thermal ALD of Cu on Cu(111) from [CuCl]3, then AlH3(N(CH3)3), doses: 10 Pa for 2 s then 100 Pa for 10 s, with 5 s purges
functional: a mean-field microkinetic model on r2SCAN+rVV10//rev-vdW-DF2 (worse than guessing on published processes)
remark: this model missed its lab check; growth may be false or begin too cold, as the functionals may put it too far downhill; unlimited, CVD-like growth from an endless supply of gas, with solid Cu3Al favoured; the co-reactant alone keeps depositing its own metal; the outcome rests on a by-product's vapour pressure, which is very unsure
net Cu GPC at 100 °C: 100 atoms/nm²

RuSi (space group Pm-3m, No. 221), rhenium at the ruthenium position, rich limits from the elemental reference phases or the onset of spontaneous vacancy formation, neglecting secondary compound phases
functional: RPBE on r2SCAN geometries
remark: not checked against measurements
defect formation energy of dissolved Re, Ru-rich chemical potentials, bulk Re reference: -0.03 eV
defect formation energy of dissolved Re, Si-rich chemical potentials, bulk Re reference: -0.50 eV